Simulation summary

Crystal; Symmetry; Method; Result
TiGeO3; R-3; r2SCAN+U+rVV10; heat of formation -2.45 eV atom⁻¹
POBr3; Pnma; HSE06+D3; calculated energy gap 4.54 eV
Ti2Co3Pt3; Pmmm; r2SCAN meta-GGA; heat of formation -0.63 eV atom⁻¹
ScFeCo2; R-3m; r2SCAN meta-GGA; magnetic moment 1.22 μB per atom